DFT results

4H-Ag [P63/mmc], Ca_{Ag} (site 2 of 2), site fraction 1/36; BLYP (remark: doubtful); density of electronic states g(E) within roughly 0.4 eV on either side of the Fermi level 0.265 states/eV per atom
tetragonal CoNi2 [I41/amd]; BEEF-vdW (remark: doubtful: it includes the strain energy of another functional's geometry); ΔE_f 0.02 eV atom⁻¹